According to transition-state theory on rev-vdW-DF2//r²SCAN+rVV10 (no better than guessing on published processes), the initial uptake of Si2H6 with no inhibitor on Cl-terminated Si(100)-(2×1) (one Cl per dimer atom) vs. a-SiO₂ (4.1 OH/nm²) (10 Pa precursor partial pressure) (remark: this method missed its lab check on sticking probabilities; first steps on ideal surfaces, not a film's selectivity; one patch of a glass that a learned potential made; the limits are for a further step that takes 1 s or no time; the slab has a lower form; this approach missed its lab check on selectivity; uptake on Cl-terminated Si is rough) has a lower bound on log10 of the ratio of the uptake rate on Cl-terminated Si to that on SiO₂ at 400 °C of -7.5, a lower bound on log10 of the ratio of the uptake rate on Cl-terminated Si to that on SiO₂ at 500 °C of -6.4, a lower bound on log10 of the ratio of the uptake rate on Cl-terminated Si to that on SiO₂ at 600 °C of -5.5, a high end of the range of log10(rate of uptake on Si with Cl termination / rate on SiO₂) at 400 °C of -1.5, a high end of the range of log10(rate of uptake on Si with Cl termination / rate on SiO₂) at 500 °C of -1.1 and a high end of the range of log10(rate of uptake on Si with Cl termination / rate on SiO₂) at 600 °C of -0.9.